According to rev-vdW-DF2, MoOCl2 on Si-terminated tetragonal MoSi2(112) (remark: some starts fell apart, so it may be short-lived) has a shortest Mo–Si bond length between adsorbate and surface of 2.47 Å, a shortest Mo-Mo bond length at the adsorbate/surface interface of 3.09 Å, a shortest Cl–Si bond length between adsorbate and surface of 2.24 Å, a shortest O–Si bond length between adsorbate and surface of 1.66 Å, a shortest O–Mo bond length between adsorbate and surface of 2.31 Å and a maximum Mo–Cl bond distance in the adsorbate of 2.56 Å.